DFT results

[r2SCAN+rVV10] AgAuSb₄ [#14]: mean Bader basin volume (Ag) = 20.2 Å³, mean Bader basin volume (Au) = 23.8 Å³, mean Bader basin volume (Sb) = 26.8 Å³
[DFT-r2SCAN] Sc₂RhCu [#225]: mean Bader basin volume (Sc) = 10.8 Å³, mean Bader basin volume (Rh) = 26.2 Å³, mean Bader basin volume (Cu) = 19.3 Å³
[r2SCAN+U] Rb₂NpI₄Cl₂ [#12]: mean Bader basin volume (Rb) = 32.1 Å³, mean Bader basin volume (Np) = 20.2 Å³, mean Bader basin volume (I) = 53.1 Å³, mean Bader basin volume (Cl) = 35.7 Å³
[DFT-r2SCAN] FeCo₃ [#139]: mean Bader basin volume (Fe) = 10.6 Å³, mean Bader basin volume (Co) = 11.2 Å³
[DFT-r2SCAN] ZrTaRu₂Si₂ [#6]: mean Bader basin volume (Zr) = 12.7 Å³, mean Bader basin volume (Ta) = 14.1 Å³, mean Bader basin volume (Ru) = 17.6 Å³, mean Bader basin volume (Si) = 14.5 Å³
[DFT-r2SCAN] CsMg₂P₃O₁₀ [#60]: mean Bader basin volume (Cs) = 40.1 Å³, mean Bader basin volume (Mg) = 4.9 Å³, mean Bader basin volume (P) = 2.9 Å³, mean Bader basin volume (O) = 17.8 Å³
[r2SCAN+rVV10] Ca5Cd3Br16 [Cm]: mean Bader basin volume (Ca) = 13.6 Å³, mean Bader basin volume (Cd) = 17.1 Å³, mean Bader basin volume (Br) = 39.1 Å³
[DFT-r2SCAN] Cr5MnIr6 [Immm]: mean Bader basin volume (Cr) = 9.5 Å³, mean Bader basin volume (Mn) = 9.8 Å³, mean Bader basin volume (Ir) = 17.7 Å³
[DFT-r2SCAN] Cu₅Au₂Al₂ [#12]: mean Bader basin volume (Cu) = 13.2 Å³, mean Bader basin volume (Au) = 21.3 Å³, mean Bader basin volume (Al) = 7.7 Å³
[r2SCAN+rVV10] La₈Ir₃PTe₄ [#166]: mean Bader basin volume (La) = 22.9 Å³, mean Bader basin volume (Ir) = 34.0 Å³, mean Bader basin volume (P) = 32.3 Å³, mean Bader basin volume (Te) = 41.8 Å³
[r2SCAN+rVV10] C₃H₃F₃NNaO₃S [#62]: mean Bader basin volume (F) = 15.7 Å³
[DFT-r2SCAN] Sr₃Ag₃Au₂ [#63]: mean Bader basin volume (Sr) = 20.8 Å³, mean Bader basin volume (Ag) = 29.5 Å³, mean Bader basin volume (Au) = 31.7 Å³
[DFT-r2SCAN] La₂RuAl [#185]: mean Bader basin volume (La) = 24.5 Å³, mean Bader basin volume (Ru) = 28.6 Å³, mean Bader basin volume (Al) = 20.2 Å³
[DFT-r2SCAN] YPtAl₄Ge₂ [#166]: mean Bader basin volume (Y) = 16.4 Å³, mean Bader basin volume (Pt) = 39.7 Å³, mean Bader basin volume (Al) = 7.6 Å³, mean Bader basin volume (Ge) = 34.5 Å³
[r2SCAN+rVV10] Ba2ScPd3Sb4 [P-4m2]: mean Bader basin volume (Ba) = 26.4 Å³, mean Bader basin volume (Sc) = 13.0 Å³, mean Bader basin volume (Pd) = 23.2 Å³, mean Bader basin volume (Sb) = 29.4 Å³
[DFT-r2SCAN] Ba3Y2ReO9 [P-3m1]: mean Bader basin volume (Ba) = 23.6 Å³, mean Bader basin volume (Y) = 11.8 Å³, mean Bader basin volume (Re) = 9.2 Å³, mean Bader basin volume (O) = 14.2 Å³
[r2SCAN+rVV10] CsCdAuTe₂ [#67]: mean Bader basin volume (Cs) = 40.2 Å³, mean Bader basin volume (Cd) = 22.4 Å³, mean Bader basin volume (Au) = 31.2 Å³, mean Bader basin volume (Te) = 42.4 Å³
[DFT-r2SCAN] BaCu₃Al₂ [#63]: mean Bader basin volume (Ba) = 26.6 Å³, mean Bader basin volume (Cu) = 21.4 Å³, mean Bader basin volume (Al) = 10.8 Å³
[DFT-r2SCAN] CaLa₂RuO₆ [#14]: mean Bader basin volume (Ca) = 10.7 Å³, mean Bader basin volume (La) = 18.3 Å³, mean Bader basin volume (Ru) = 10.6 Å³, mean Bader basin volume (O) = 13.2 Å³
[r2SCAN+rVV10] CdIn₄As₄Se [#160]: mean Bader basin volume (Cd) = 22.9 Å³, mean Bader basin volume (In) = 23.3 Å³, mean Bader basin volume (As) = 32.9 Å³, mean Bader basin volume (Se) = 34.4 Å³
[r2SCAN+rVV10] Ag₃SnTe₃ [#148]: mean Bader basin volume (Ag) = 21.2 Å³, mean Bader basin volume (Sn) = 23.0 Å³, mean Bader basin volume (Te) = 34.0 Å³
[DFT-r2SCAN] Ca2Zn2As3 [C2/m]: mean Bader basin volume (Ca) = 14.0 Å³, mean Bader basin volume (Zn) = 15.3 Å³, mean Bader basin volume (As) = 31.1 Å³
[r2SCAN+rVV10] TlCaBiCl₆ [#163]: mean Bader basin volume (Tl) = 32.9 Å³, mean Bader basin volume (Ca) = 13.2 Å³, mean Bader basin volume (Bi) = 20.4 Å³, mean Bader basin volume (Cl) = 35.4 Å³
[DFT-r2SCAN] Hf2Co3Si4 [Pbcn]: mean Bader basin volume (Hf) = 12.7 Å³, mean Bader basin volume (Co) = 12.7 Å³, mean Bader basin volume (Si) = 13.4 Å³
[DFT-r2SCAN] Ba₂Zn₄In₃Al [#115]: mean Bader basin volume (Ba) = 27.6 Å³, mean Bader basin volume (Zn) = 21.9 Å³, mean Bader basin volume (In) = 27.7 Å³, mean Bader basin volume (Al) = 21.5 Å³
[r2SCAN+rVV10] K₄CeY₃Te₈ [#166]: mean Bader basin volume (K) = 22.3 Å³, mean Bader basin volume (Ce) = 22.6 Å³, mean Bader basin volume (Y) = 16.7 Å³, mean Bader basin volume (Te) = 51.1 Å³
[r2SCAN+rVV10] Ag₂InSe₃ [#43]: mean Bader basin volume (Ag) = 22.9 Å³, mean Bader basin volume (In) = 21.2 Å³, mean Bader basin volume (Se) = 31.2 Å³
[DFT-r2SCAN] CoPtB [#43]: mean Bader basin volume (Co) = 9.8 Å³, mean Bader basin volume (Pt) = 16.2 Å³, mean Bader basin volume (B) = 6.9 Å³
[DFT-r2SCAN] K₃B₅O₈(OH)₂ [#43]: mean Bader basin volume (K) = 20.4 Å³, mean Bader basin volume (H) = 1.1 Å³, mean Bader basin volume (B) = 1.6 Å³, mean Bader basin volume (O) = 18.2 Å³
[DFT-r2SCAN] BaCu₂CrS₄ [#23]: mean Bader basin volume (Ba) = 27.1 Å³, mean Bader basin volume (Cu) = 15.9 Å³, mean Bader basin volume (Cr) = 10.5 Å³, mean Bader basin volume (S) = 27.6 Å³
[DFT-r2SCAN] PtGaO₄ [#109]: mean Bader basin volume (Pt) = 11.7 Å³, mean Bader basin volume (Ga) = 6.9 Å³, mean Bader basin volume (O) = 11.0 Å³
[DFT-r2SCAN] Gd₂PtAl₄Ge₂ [#139]: mean Bader basin volume (Gd) = 19.4 Å³, mean Bader basin volume (Pt) = 39.8 Å³, mean Bader basin volume (Al) = 8.7 Å³, mean Bader basin volume (Ge) = 30.9 Å³